Calculated properties

[r2SCAN] orthorhombic Ba6La3Cu6Ta3O25 [#65]: mass of O2 liberated in step 1 per unit mass of starting material = 0.6 %
[r2SCAN] orthorhombic LiSr2IrO6 [#36]: mass of O2 liberated in step 1 per unit mass of starting material = 1.9 %
[r²SCAN+U] Bi4W2TeO15 [P1]: mass of O2 liberated in step 1 per unit mass of starting material = 0.5 %